Q: What does PBE0-D3(BJ)//ωB97X-D3(BJ) give for the gas-phase protolysis Ir(C2H4)2Cp + N2H4 → Ir(NH2NH)(C2H4)2 + CpH (remark: the same calculation in ωB97M-V missed its lab check on transition metals' reaction enthalpies)?
A: The enthalpy change from reactants to products at 298 K is 131.3 kJ/mol.

Task: estimate the ωB97M-V//PBE0-D3(BJ) result for the gas-phase reaction Rh(MeCp)(CO)2 + NH3 → Rh(NH2)(CO)2 + MeCpH (remark: not checked against measurements).
Answer: reaction enthalpy change, ΔH<sub>rxn</sub> (298 K) 187.8 kJ/mol, Gibbs free energy of reaction at 298 K and 1 bar 176 kJ/mol, Gibbs free energy of reaction at 500 K and 1 bar 167 kJ/mol and Gibbs free energy of reaction at 700 K and 1 bar 158 kJ/mol

Task: estimate the ωB97M-V//PBE0-D3(BJ) result for the gas-phase reaction Ga(OtBu)3 + H2S → Ga(OtBu)2(SH) + tBuOH (remark: not checked against measurements).
Answer: reaction enthalpy change, ΔH<sub>rxn</sub> (298 K) -24.3 kJ/mol, Gibbs free energy of reaction at 298 K and 1 bar -37 kJ/mol, Gibbs free energy of reaction at 500 K and 1 bar -48 kJ/mol and Gibbs free energy of reaction at 700 K and 1 bar -59 kJ/mol

Task: estimate the ωB97M-V//PBE0-D3(BJ) result for the gas-phase reaction Ga(hfac)3 + H2O → Ga(OH)(hfac)2 + Hhfac (hfac: hexafluoroacetylacetonato) (remark: not checked against measurements).
Answer: reaction enthalpy change, ΔH<sub>rxn</sub> (298 K) 84.8 kJ/mol, Gibbs free energy of reaction at 298 K and 1 bar 63 kJ/mol, Gibbs free energy of reaction at 500 K and 1 bar 47 kJ/mol and Gibbs free energy of reaction at 700 K and 1 bar 31 kJ/mol

Q: What does PBE0-D3(BJ) give for the gas-phase reaction Rh(acac)(chd) + H2 → RhH(chd) + Hacac (acac: acetylacetonato, chd: 1,3-cyclohexadiene) (remark: not checked against measurements)?
A: The reaction enthalpy change, ΔH<sub>rxn</sub> (298 K) is 162.7 kJ/mol and the reaction entropy at 298 K and 1 bar is 86 J/(mol K).

Q: What does r2SCAN-D4//PBE0-D3(BJ) give for the gas-phase reaction SnH3Ph → SnH2 + C6H6 (remark: not checked against measurements)?
A: The reaction enthalpy change, ΔH<sub>rxn</sub> (298 K) is 61.5 kJ/mol.

Q: What does ωB97M(2)//PBE0-D3(BJ) give for the gas-phase reaction Al(N(CH3)2)F2 → AlF2 + N(CH3)2 (remark: not checked against measurements)?
A: The molar enthalpy of reaction at 298 K is 389.3 kJ/mol.

Q: What does r2SCAN-D4//PBE0-D3(BJ) give for the gas-phase reaction Te(NEtMe)2 → Te(NHMe)(NEtMe) + C2H4 (remark: not checked against measurements)?
A: The reaction enthalpy change, ΔH<sub>rxn</sub> (298 K) is 84.2 kJ/mol.

Q: What does ωB97M(2)//PBE0-D3(BJ) give for the gas-phase reaction AlCp3 + H2O → AlCp2(OH) + CpH (remark: not checked against measurements)?
A: The reaction enthalpy change, ΔH<sub>rxn</sub> (298 K) is -76.8 kJ/mol.

Task: estimate the r2SCAN-D4//ωB97X-D3(BJ) result for the gas-phase protolysis AlCl3 + HI → AlCl2I + HCl.
Answer: enthalpy change from reactants to products at 298 K 13.6 kJ/mol

Task: estimate the PW6B95-D3(BJ)//ωB97X-D3(BJ) result for the gas-phase reaction Rh(Me-amd)(CO)<sub>2</sub> + SiH<sub>4</sub> → RhH(Me-amd)(SiH<sub>3</sub>)(CO)<sub>2</sub> (Me-amd: N,N'-dimethylacetamidinate) (remark: the same calculation in ωB97M-V missed its lab check on transition metals' reaction enthalpies).
Answer: enthalpy change from reactants to products at 298 K -0.3 kJ/mol

Task: estimate the r2SCAN-D4//ωB97X-D3(BJ) result for the abstraction InCl<sub>3</sub>(g) + SiCl<sub>3</sub>(g) → InCl<sub>2</sub>(g) + SiCl<sub>4</sub>(g).
Answer: enthalpy change from reactants to products at 298 K -94.5 kJ/mol

Task: estimate the PBE0-D3(BJ) result for the gas-phase reaction Al(CH3)2F → Al(CH3)2 + F (remark: not checked against measurements).
Answer: molar enthalpy of reaction at 298 K 644.7 kJ/mol and reaction entropy at 298 K and 1 bar 129 J/(mol K)

Q: What does ωB97M-V//PBE0-D3(BJ) give for the gas-phase reaction Ir(Me-amd)(cod) + NH3 → Ir(NH2)(cod) + HMe-amd (Me-amd: N,N'-dimethylacetamidinato, cod: 1,5-cyclooctadiene) (remark: not checked against measurements; a species has a lower, rearranged form)?
A: The reaction enthalpy change, ΔH<sub>rxn</sub> (298 K) is 153.6 kJ/mol, the Gibbs free energy of reaction at 298 K and 1 bar is 141 kJ/mol, the Gibbs free energy of reaction at 500 K and 1 bar is 130 kJ/mol and the Gibbs free energy of reaction at 700 K and 1 bar is 118 kJ/mol.

Q: What does PBE0-D3(BJ)//ωB97X-D3(BJ) give for the abstraction GeCl<sub>2</sub>(g) + CH<sub>3</sub>(g) → GeCl(g) + CH<sub>3</sub>Cl(g)?
A: The enthalpy change from reactants to products at 298 K is 54.9 kJ/mol.

Task: estimate the CCSD(T)//ωB97X-D3(BJ) result for the homogeneous gas-phase silylation step Al(CH<sub>3</sub>)<sub>2</sub>Cl + SiH<sub>2</sub>Cl<sub>2</sub> → Al(SiHCl<sub>2</sub>)(CH<sub>3</sub>)<sub>2</sub> + HCl (remark: not checked against measurements).
Answer: enthalpy change from reactants to products at 298 K 168.2 kJ/mol

Q: What does PBE0-D3(BJ) give for the gas-phase reaction Cr(acac)3 + HF → CrF(acac)2 + Hacac (acac: acetylacetonato) (remark: not checked against measurements)?
A: The reaction enthalpy change, ΔH<sub>rxn</sub> (298 K) is 77.4 kJ/mol and the reaction entropy at 298 K and 1 bar is 71 J/(mol K).

Task: estimate the CCSD(T)//ωB97X-D3(BJ) result for the abstraction AlH(CH<sub>3</sub>)<sub>2</sub>(g) + CH<sub>3</sub>(g) → AlH(CH<sub>2</sub>)(CH<sub>3</sub>)(g) + CH<sub>4</sub>(g).
Answer: enthalpy change from reactants to products at 298 K -28.5 kJ/mol

Q: What does CCSD(T)//PBE0-D3(BJ) give for the gas-phase reaction Al(Me-amd)I2 → AlI2 + Me-amd (Me-amd: N,N'-dimethylacetamidinate) (remark: not checked against measurements; the program warned about an electronic state)?
A: The molar enthalpy of reaction at 298 K is 521.4 kJ/mol.

Task: estimate the r2SCAN-D4//PBE0-D3(BJ) result for the gas-phase reaction Rh(cod)Cp → RhCp + cod (cod: 1,5-cyclooctadiene) (remark: not checked against measurements).
Answer: molar enthalpy of reaction at 298 K 381.9 kJ/mol

Q: What does CCSD(T)//PBE0-D3(BJ) give for the gas-phase reaction cyclo[C(CCH)CHCHCHCHCH] → cyclo[C(CCH)CHCHCCHCH] + H (remark: not checked against measurements)?
A: The molar enthalpy of reaction at 298 K is 472.1 kJ/mol.

Q: What does PW6B95-D3(BJ)//ωB97X-D3(BJ) (ωB97X-V for some structures) give for the gas-phase oxidative addition Ru(C6H6) + CH3CH2I → Ru(C2H5)(C6H6)I (remark: the same calculation in ωB97M-V missed its lab check on transition metals' reaction enthalpies)?
A: The enthalpy change from reactants to products at 298 K is -290.1 kJ/mol.

Q: What does ωB97M-V//ωB97X-D3(BJ) give for the gas-phase reaction Hf(CH3)2Cp2 + SiF(OH)(OSiH3)2 → Hf(OSiF(OSiH3)2)(CH3)2Cp + CpH (second reactant: a molecular model of a silanol beside a fluoride; surface modeled: silica) (remark: not checked against measurements)?
A: The enthalpy change from reactants to products at 298 K is -14.3 kJ/mol, the ΔG of reaction at 100 °C and 1 bar is -14.7 kJ/mol, the ΔG of reaction at 200 °C and 1 bar is -13.7 kJ/mol, the ΔG of reaction at 300 °C and 1 bar is -12.4 kJ/mol and the ΔG of reaction at 400 °C and 1 bar is -10.9 kJ/mol.

Q: What does PBE0-D3(BJ) give for the gas-phase reaction Zr(OtBu)4 → Zr(OH)(OtBu)3 + Me2C=CH2 (remark: not checked against measurements)?
A: The reaction enthalpy change, ΔH<sub>rxn</sub> (298 K) is 79.9 kJ/mol and the reaction entropy at 298 K and 1 bar is 181 J/(mol K).

Q: What does r2SCAN-D4//PBE0-D3(BJ) give for the gas-phase reaction Si(NHtBu)(NMe2)3 → Si(NH2)(NMe2)3 + Me2C=CH2 (remark: not checked against measurements)?
A: The reaction enthalpy change, ΔH<sub>rxn</sub> (298 K) is 59.9 kJ/mol.

Q: What does ωB97M-V//PBE0-D3(BJ) give for the gas-phase reaction CH3C(CH3)C(CH3)CH3 → dmbd + H2 (dmbd: 2,3-dimethylbutadiene) (remark: not checked against measurements)?
A: The molar enthalpy of reaction at 298 K is 116.6 kJ/mol.

Q: What does r2SCAN-D4//PBE0-D3(BJ) give for the gas-phase reaction cyclo[C(CH(CH3)2)CH2CH2C(CH3)CHCH] → cyclo[C(C(CH3)2)CH2CHC(CH3)CHCH] + H2 (remark: not checked against measurements)?
A: The molar enthalpy of reaction at 298 K is 97.8 kJ/mol.

Task: estimate the CCSD(T)//PBE0-D3(BJ) result for the gas-phase reaction C2H6 → C2H5 + H (remark: not checked against measurements).
Answer: molar enthalpy of reaction at 298 K 421.8 kJ/mol

Q: What does r2SCAN+rVV10//PBE0-D3(BJ) give for the gas-phase reaction Pt(CH3)2(cod) → Pt(CH3)(cod) + CH3 (cod: 1,5-cyclooctadiene) (remark: not checked against measurements)?
A: The molar enthalpy of reaction at 298 K is 281.7 kJ/mol.

Task: estimate the PW6B95-D3(BJ)//ωB97X-D3(BJ) result for the bimolecular gas-phase exchange NbI<sub>5</sub> + AlH(CH<sub>3</sub>)<sub>2</sub> → NbHI<sub>4</sub> + Al(CH<sub>3</sub>)<sub>2</sub>I (remark: not checked against measurements).
Answer: enthalpy change from reactants to products at 298 K -68.0 kJ/mol

Task: estimate the optB88-vdW//PBE0-D3(BJ) result for the gas-phase reaction Nb(CH3O)5 → NbO(CH3O)4 + CH3 (remark: not checked against measurements).
Answer: molar enthalpy of reaction at 298 K 345.9 kJ/mol

Q: What does CCSD(T)//PBE0-D3(BJ) give for the gas-phase reaction Ge(NMe2)4 + H2O → Ge(NMe2)3(OH) + HNMe2 (remark: not checked against measurements)?
A: The reaction enthalpy change, ΔH<sub>rxn</sub> (298 K) is -17.5 kJ/mol.